Computed values

Sr2ZnO2I2 (C2/m)
functional: HLE16
average high-frequency dielectric constant: 3.327
n∞ (orientational average): 1.824

Cl6 In1 Li2 Rb1 (R-3)
functional: DFT-r2SCAN
average high-frequency dielectric constant: 2.485
n∞ (orientational average): 1.576
Δn (ne − no): -0.095

Ra1 S2 Sr1 (R-3m)
functional: DFT-PBEsol
average high-frequency dielectric constant: 4.921
n∞ (orientational average): 2.218
Δn (ne − no): 0.016

Au2 K1 Rb1 S2 (Amm2)
functional: r²SCAN+D3(BJ)-ATM
average high-frequency dielectric constant: 4.234
n∞ (orientational average): 2.058

Cs5 F4 Fr1 H2 (C2/m)
functional: DFT-r2SCAN
average high-frequency dielectric constant: 2.493
n∞ (orientational average): 1.579

Cl4 K1 Rb1 Ru1 S2 (I-4m2)
functional: DFT-r2SCAN
remark: doubtful
average high-frequency dielectric constant: 6.041
n∞ (orientational average): 2.458

CaPb2SnTe4 (P4/mmm), -2.4% biaxial strain in the (001) plane
functional: DFT-PBEsol
remark: doubtful
average high-frequency dielectric constant: 28.95
n∞ (orientational average): 5.380

ThNCl (P4/nmm)
functional: DFT-PBEsol
average high-frequency dielectric constant: 6.146
n∞ (orientational average): 2.479
Δn (ne − no): -0.181

Cs1 F3 K2 (P-3m1)
functional: DFT (LDA)
average high-frequency dielectric constant: 2.200
n∞ (orientational average): 1.483
Δn (ne − no): -0.015

Al1 As4 Ga3 Mg4 O4 (P1)
functional: r²SCAN+D3(BJ)
average high-frequency dielectric constant: 7.061
n∞ (orientational average): 2.657

Cs2ThBr2I4 (C2/m)
functional: DFT-r2SCAN
average high-frequency dielectric constant: 3.294
n∞ (orientational average): 1.815

ScAsO3 (R3m)
functional: DFT (LDA)
average high-frequency dielectric constant: 4.185
n∞ (orientational average): 2.046
Δn (ne − no): -0.142

Zn3Si2GeP6 (C2)
functional: DFT-PBEsol
remark: doubtful
average high-frequency dielectric constant: 11.57
n∞ (orientational average): 3.402

Br1 Cl2 I3 Rb6 (C2)
functional: DFT-PBEsol
average high-frequency dielectric constant: 2.689
n∞ (orientational average): 1.640

Cs3 F1 O4 S1 (P-43m)
functional: DFT-PBEsol
average high-frequency dielectric constant: 2.475
n∞ (orientational average): 1.573
Δn (ne − no): 0.000

O4 Si1 Sr2 (Fddd)
functional: AK13
average high-frequency dielectric constant: 2.719
n∞ (orientational average): 1.649
lab value: O4 Si1 Sr2 (phase not stated): refractive index = 1.756 (at 589 nm, greatest principal value)

K6 O2 S1 (P-31m)
functional: DFT-r2SCAN
remark: doubtful
average high-frequency dielectric constant: 3.021
n∞ (orientational average): 1.738

Na1 Nb1 O3 (R3m)
functional: DFT-r2SCAN
average high-frequency dielectric constant: 4.738
n∞ (orientational average): 2.177
Δn (ne − no): -0.092

As3 Cs1 Mg4 (P4/mmm)
functional: DFT-PBEsol
remark: doubtful
average high-frequency dielectric constant: 7.698
n∞ (orientational average): 2.775

Ca6 Se1 Te5 (C2/m)
functional: DFT-PBEsol
average high-frequency dielectric constant: 6.731
n∞ (orientational average): 2.595

Ag1 Ge1 In1 S4 (I-4)
functional: DFT-PBEsol
average high-frequency dielectric constant: 6.727
n∞ (orientational average): 2.594

Al4 C1 O4 (Cmc21)
functional: PBEsol+D3(BJ)
average high-frequency dielectric constant: 3.353
n∞ (orientational average): 1.831
lab value: Al4 C1 O4 (orthorhombic): refractive index = 2.01 (at 589 nm, greatest principal value)

Cs1 Cu1 Se1 (Cmcm)
functional: PBEsol+U
average high-frequency dielectric constant: 3.990
n∞ (orientational average): 1.997

CsKTlTaSe4 (I222)
functional: DFT-PBEsol
average high-frequency dielectric constant: 5.287
n∞ (orientational average): 2.299